orthorhombic cobalt monoboride (space group Pnma), biaxial ε∥ = -1.6%, (001) plane by DFT (PBEsol) -> mean density of states in a window of roughly ±0.2 eV centred on EF 0.177 states/eV per atom, elastic strain energy 6.613 meV atom⁻¹, avg. in-plane stress (+ = tension) -9.077 GPa
rhombohedral ordered InAs0.5Sb0.5 (space group R-3m) by DFT-LDA -> mean density of states in a window of roughly ±0.2 eV centred on EF 0.508 states/eV per atom, average vF 8.589 10⁵ m/s
orthorhombic NiIrMo2 (space group Cmmm) by r²SCAN+rVV10 -> mean density of states in a window of roughly ±0.2 eV centred on EF 0.780 states/eV per atom, average vF 4.045 10⁵ m/s
orthorhombic Sc4As3Se (space group Cmmm) by vdW-DF-C09 -> mean density of states in a window of roughly ±0.2 eV centred on EF 0.252 states/eV per atom